First-principles data

ordered Cs0.5Li0.5I (P-3m1) by MACE-MPA-0 (machine-learned potential) -> formation energy -1.42 eV per atom
CoNiSi4 (P4/mmm) by DFT (PBEsol) -> formation energy -0.56 eV per atom
ordered Sn0.5Ge0.5Se2 (P-3m1) by DFT (PBE) (remark: doubtful: it includes the strain energy of another functional's geometry) -> formation energy -0.20 eV per atom
NaLaZr2O6 (P4/mmm) by DFT (PBE) -> formation energy -3.16 eV per atom
RhAuPb4 (I422) by PET-OMat-S (machine-learned potential) -> formation energy -0.05 eV per atom
PtCoNi2Si4 (Pm) by DFT (LDA) (remark: doubtful: it includes the strain energy of another functional's geometry) -> formation energy -0.66 eV per atom
LaNdB8C4 (I4/mmm) by DFT (LDA) (remark: not the ground state) -> formation energy -0.01 eV per atom
LuTaO4 (P-4m2) by RPBE (remark: doubtful: it includes the strain energy of another functional's geometry) -> formation energy -2.75 eV per atom
PbAs2S2Te2 (R-3m) by rVV10 -> formation energy -0.25 eV per atom
CdZnO2 (R3m) by DFT (PBE) -> formation energy -1.17 eV per atom
Al5BN6 (P3m1) by PET-OMAD-S (machine-learned potential) -> formation energy -1.30 eV per atom
ordered MgS0.5Se0.25Te0.25 (Cmmm) by DFT (PBEsol) -> formation energy -1.19 eV per atom